AM05 run on AgPdMg4 [P4/mmm] (remark: without LO-TO splitting) finished: highest Γ-point phonon frequency = 298 1/cm